* hexagonal Fe6 Ge4 Hf1 Si2 (P6/mmm, hexagonal), iron-site cobalt, 1 out of 18: PBEsol (remark: doubtful) DOS near EF (about ±0.4 eV) 0.872 states/eV per atom, spin polarization around the Fermi energy -2.17 %, net μ_spin per cell 1.175 Bohr magnetons, highest spin magnetic moment among all atomic sites 1.577 Bohr magnetons
* trigonal Ag1 Au1 (P3̄m1, trigonal), neutral silver-site vacancy, calculated in a cell of 36 atoms: r2SCAN+rVV10 (remark: doubtful) DOS near EF (about ±0.4 eV) 0.318 states/eV per atom
* tetragonal Al1 In3 Pd4 (P4/mmm, tetragonal), indium-site magnesium (next to 1 Al, 5 In and 8 Pd), 1 out of 12: PBEsol DOS near EF (about ±0.4 eV) 0.321 states/eV per atom
* rhombohedral Fe1 Ge1 Ni2 O6 (R3, rhombohedral), germanium-site antimony, 1 out of 4: MS-B86bl DOS near EF (about ±0.4 eV) 0.244 states/eV per atom, spin polarization around the Fermi energy 83.56 %, net μ_spin per cell 33 Bohr magnetons, highest spin magnetic moment among all atomic sites 4.088 Bohr magnetons
* orthorhombic As1 Mg1 Ru1 (Pnma, orthorhombic), neutral arsenic self-interstitial, calculated in a cell of 24 atoms: PBEsol DOS near EF (about ±0.4 eV) 0.374 states/eV per atom
* LuWO4 (P2/c), Nb substituting for W, 1 in 4: rMS-RPBEl DOS near EF (about ±0.4 eV) 0.401 states/eV per atom
* tetragonal yttrium disilicide, yttrium-site cadmium, 1 out of 18: HISS DOS near EF (about ±0.4 eV) 0.342 states/eV per atom
* tetragonal Cu2 Ge1 Sb2 Si1 Zr2 (P4̄m2, tetragonal), neutral zirconium antisite on the germanium site, calculated in a cell of 32 atoms: PBEsol DOS near EF (about ±0.4 eV) 0.387 states/eV per atom
* ZrSnS3Se (P1), W substituting for Sn (5-fold site), 1 in 4: r2SCAN+rVV10 DOS near EF (about ±0.4 eV) 0.161 states/eV per atom
* triclinic As1 Ga2 In4 N5 (P1, triclinic): PBEsol DOS near EF (about ±0.4 eV) 0.084 states/eV per atom
* tetragonal Cu5 Pt4 (I4/mmm, tetragonal): r²SCAN DOS near EF (about ±0.4 eV) 0.703 states/eV per atom
* orthorhombic Ba1 Ir2 Sr1 (Pmc2₁, orthorhombic): PBEsol DOS near EF (about ±0.4 eV) 0.557 states/eV per atom, enthalpy of mixing ΔH_mix from the Pnma end members BaIr and SrIr 5.766 meV per atom
* IrNi5Zn6 (Cmmm): LDA DOS near EF (about ±0.4 eV) 0.389 states/eV per atom
* ScNi2Al (Fm-3m): HSE12 DOS near EF (about ±0.4 eV) 0.402 states/eV per atom
* trigonal Ag1 Au4 Pd3 Sn8 (P3̄m1, trigonal): HSE06 DOS near EF (about ±0.4 eV) 0.294 states/eV per atom
* tetragonal Si4 Ti5 (P4₁2₁2, tetragonal): r²SCAN DOS near EF (about ±0.4 eV) 0.598 states/eV per atom
* ScTaFe4 (F-43m), neutral Fe-on-Sc antisite, 24-atom cell: HSE06 DOS near EF (about ±0.4 eV) 0.311 states/eV per atom, spin polarization around the Fermi energy 37.17 %, net μ_spin per cell 37.2 Bohr magnetons, highest spin magnetic moment among all atomic sites 3.333 Bohr magnetons
* cubic As1 Mg1 Pt1 (F4̄3m, cubic), neutral magnesium-site vacancy, calculated in a cell of 48 atoms: mBEEF DOS near EF (about ±0.4 eV) 0.396 states/eV per atom
* Sc3Si5 (P31m), neutral Si interstitial, 24-atom cell: LDA (remark: doubtful: the average over energy may be far from the value at the Fermi level itself, and can even change the other way) DOS near EF (about ±0.4 eV) 0.415 states/eV per atom
* TaMo3Se7Te (P1): r2SCAN+D3(BJ)-ATM+SOC DOS near EF (about ±0.4 eV) 0.317 states/eV per atom
* TaMo7 (R-3m), W substituting for Mo (site 2 of 4), 1 in 28: PBEsol DOS near EF (about ±0.4 eV) 0.530 states/eV per atom
* rhombohedral Ag2 Ga1 Sc4 Zn1 (R3̄m, rhombohedral), scandium-site magnesium (next to 4 Ag, 3 Ga and 1 Zn), 1 out of 16: HSE03 DOS near EF (about ±0.4 eV) 0.547 states/eV per atom
* orthorhombic Ge3 Si1 Sr4 (Pmm2, orthorhombic), germanium-site gallium (site 1 of 3), 1 out of 12: r2SCAN+rVV10 DOS near EF (about ±0.4 eV) 0.313 states/eV per atom
* YPdGa2 (Cmcm), neutral Y-on-Pd antisite, 32-atom cell: WC DOS near EF (about ±0.4 eV) 0.450 states/eV per atom